DFT-r2SCAN run on Sr7Zr(BO3)6 in R-3, Sr and Zr on each other's sites, charge: 0 finished: formation energy of a pair of neighbouring anti-site defects = 1.10 eV
DFT-r2SCAN run on orthorhombic TiNiSi in Pnma, #62, (001) slab, Ti termination above Si finished: surface energy = 2.84 J/m^2
DFT-HSE06 run on α-Al2O3 in R-3c, #167, O interstitial neighboring C substituting for Al (remark: the host may rearrange around C_Al–O_i(+3)) finished: Eb for C_{Al}[+2] + O_{i}[+1] -> (C_{Al}-O_{i})[+3] (positive means attraction) = 1.30 eV
DFT-r2SCAN run on wurtzite AlN in P6_3mc, #186, vacancy on the Al sublattice neighboring Mg substituting for Al (remark: Mg_Al–v_Al(-4) may not be converged; Mg_Al–v_Al can rearrange into a lower defect) finished: (-3/-4) CTL above the VBM = 2.88 eV